DD-RSH-CAM predicts that Mg on Al's site in Ga3AlN4 (space group P-43m) (remark: further charges may be stable) has an acceptor ionization energy (−1/0) of 0.91 eV and a (−1/0) charge transition level below the CBM of 3.23 eV.